yttrium scandium indium nitride (YScInN3) (space group Imm2, No. 44), uniaxially strained by -0.75% along [001] / DFT (PBEsol) / largest Sc–ligand distance in the first coordination shell: 2.353 Å / mean strain normal to the load axis: 0.179 %
scandium tantalum oxide (ScTaO4) (space group Cmmm, No. 65), uniaxially strained by -2% along [010] / DFT (PBEsol) / largest Sc–ligand distance in the first coordination shell: 2.095 Å / mean strain normal to the load axis: 0.272 %
Sc6S2OSe6 (space group Imm2, No. 44), under biaxial strain of -2.4% in the (001) plane / hybrid DFT (HSE06) / largest Sc–ligand distance in the first coordination shell: 2.594 Å / strain along the (001) plane normal: 3.156 %
scandium copper germanide (Sc2Cu6Ge) (space group C2/m, No. 12), at a pressure of 6 GPa / DFT (r2SCAN) / largest Sc–ligand distance in the first coordination shell: 3.355 Å / change in cell volume: -4.328 %
Sc2CuC2 (space group C2/m), -2% uniaxial strain along [001] / DFT (r2SCAN) / largest Sc–ligand distance in the first coordination shell: 2.436 Å / mean strain normal to the load axis: 0.610 %
Sc2Si4O11 (space group P-1), +1.6% uniaxial strain along [100] / r2SCAN+D3(BJ) / largest Sc–ligand distance in the first coordination shell: 2.088 Å / mean strain normal to the load axis: -0.514 %
Sc3S4 (space group C2/m), -1.5% biaxial strain in the (010) plane / DFT (r2SCAN) / largest Sc–ligand distance in the first coordination shell: 2.609 Å / strain along the (010) plane normal: 0.725 %
Ru3FeSc2C2P2 (space group Cm, No. 8), under biaxial strain of -1.6% in the (100) plane / DFT (r2SCAN) / largest Sc–ligand distance in the first coordination shell: 2.495 Å / strain along the (100) plane normal: 1.757 %